Calculated properties

The Co solute atom at the (111) surface of Cu (copper) in Fm-3m, No. 225 (surface: vicinal (332) (unreconstructed), step: B (close-packed, triangular microfacet), terrace width: 11.7 Å, line density: 1 Co/7.6 Å of step, site: substitutional Co_Cu (top layer, mid-terrace)) was studied in GGA-PBEsol, where its magnetic moment of Co equals 1.3 μB.

Within optB86b-vdW on r2SCAN geometries, Co diffusion via vacancies in ScAl in Pm-3m, No. 221 (on the Sc sublattice, in a pair with one Sc vacancy) is found to have a magnetic moment of Co (in the lowest state) of 0 μB.

Within RPBE on r2SCAN geometries, Co_Rh in RhAl (rhodium aluminide) in Pm-3m, No. 221 is found to have a magnetic moment of Co of 0.3 μB.